DFT results

optB88-vdW run on ZrGeO4 (space group I41/a), (001) surface, 8.0-Å-thick slab finished: CBM depth below vacuum = 4.0 eV
PBE+D2 run on As2O3 (space group Fdd2), isolated sheet, 3 monolayers finished: CBM depth below vacuum = 2.5 eV
r2SCAN meta-GGA run on NbS2I2, isolated sheet finished: CBM depth below vacuum = 4.0 eV
HSE06 hybrid DFT run on GeO2, (101) film, about 7 Å thick, with Se for the outermost O finished: CBM depth below vacuum = 4.4 eV
r²SCAN+D4 run on Bi4SSe5 (space group C2/m), sheet, 2 layers finished: CBM depth below vacuum = 5.0 eV
r2SCAN meta-GGA run on α-V2O5 (space group Pmmn), (010) surface, 17.3-Å-thick slab finished: CBM depth below vacuum = 5.6 eV [experimental value: V2O5 (Pmmn): electron affinity 6.46 eV]
r²SCAN+D3(BJ) run on BN, sheet finished: CBM depth below vacuum = 0.8 eV
DFT (PBE) run on RuSeTe (space group Pmn21), (100) surface, 9.8-Å-thick slab finished: CBM depth below vacuum = 4.8 eV
HSE06@PBE run on ordered In0.5Al0.5Sb (space group R3m), (11-20) surface, 4.5-Å-thick slab finished: CBM depth below vacuum = 3.5 eV
PBE+D3(BJ) run on 1T-SnSe2 (space group P-3m1), isolated sheet, 2 monolayers finished: CBM depth below vacuum = 5.3 eV [experimental value: SnSe2 (P-3m1): electron affinity 5.18 eV (n-type)]
r²SCAN+D3(BJ) run on rock-salt GaN (space group Fm-3m), (001) surface, 12.8-Å-thick slab finished: CBM depth below vacuum = 4.5 eV [experimental value: GaN (P63mc): electron affinity 4.11 eV (n-type)]
DFT (PBEsol) run on Ca3H2I4 (space group I4/mmm), (100) surface, 13.4-Å-thick slab finished: CBM depth below vacuum = 3.6 eV